Co3Pd (space group P63/mmc)
functional: r²SCAN
unscreened free-carrier plasma energy ħω_p: 6.05 eV
minimum unscreened plasma energy over polarizations: 5.92 eV
negative of the ratio of the real to the imaginary part of the permittivity at 633 nm: 0.40
total solar absorptance of an opaque surface: 31 %
T_lum (film thickness 10 nm): 14 %
width of the energy range where the principal components of Re ε differ in sign: 0.00 eV

Cd2AsBr (space group I-42d)
functional: r2SCAN+rVV10
electron effective mass m*: 0.12 mₑ

Na2Cr2US6 (space group C2/m)
functional: r²SCAN
NN Cr–S separation: 2.44 Å
NN U–S separation: 2.66 Å
NN Na–S separation: 2.80 Å

Ba2NiPt3Sb4 (space group P-4m2)
functional: r²SCAN
absorptive part of the interband relative permittivity at 0.5 eV: 40
absorptive part of the interband relative permittivity at 0.75 eV: 28
absorptive part of the interband relative permittivity at 1 eV: 29
absorptive part of the interband relative permittivity at 1.25 eV: 20
absorptive part of the interband relative permittivity at 1.5 eV: 12
absorptive part of the interband relative permittivity at 2 eV: 11

Ba3Sc2Ge4O14 (space group C2)
functional: r²SCAN
11 component of the elastic stiffness tensor in Voigt notation: 146 GPa
12 component of the elastic stiffness tensor in Voigt notation: 70.5 GPa
13 component of the elastic stiffness tensor in Voigt notation: 64.4 GPa
22 component of the elastic stiffness tensor in Voigt notation: 155 GPa
23 component of the elastic stiffness tensor in Voigt notation: 65.6 GPa
33 component of the elastic stiffness tensor in Voigt notation: 157 GPa

Zr2WPd (space group P4/mmm)
functional: r²SCAN
shear elastic modulus: 52.9 GPa
Young's modulus: 143 GPa
Poisson's ratio (μ): 0.35
crystal density: 10.5 g/cm³
bulk modulus under hydrostatic loading: 156 GPa
universal anisotropic index: 0.03

Hf3Zr3IrBi2 (space group P-62m)
functional: r²SCAN
reflectance at 450 nm: 47 %
reflectance at 550 nm: 54 %
reflectance at 633 nm: 55 %
reflectance at 650 nm: 55 %

Sc4AsSe2 (space group Cmcm)
functional: r²SCAN
wavelength of the dip in reflectivity: 410 nm
R_min at the reflectivity dip: 25 %

ZrCu6In6 (space group Immm)
functional: r²SCAN
real permittivity ε′ at 633 nm: 2.0
imaginary part of the relative permittivity at 633 nm: 23

NbPt2Cu (space group P4/mmm)
functional: r²SCAN
average Nb Bader charge: 1.29 e
average Pt Bader charge: -0.80 e
average Cu Bader charge: 0.31 e

C5H12N2O (space group C2/c)
functional: r2SCAN+rVV10
N NQCC (absolute value): 5.33 MHz
highest-frequency N NQR line: 4.04 MHz

C24H26Br2Si2 (space group P-1)
functional: r2SCAN+rVV10
E_above_hull: 214 meV per atom
E_coh: 4.78 eV/atom
crystal density: 1.48 g/cm³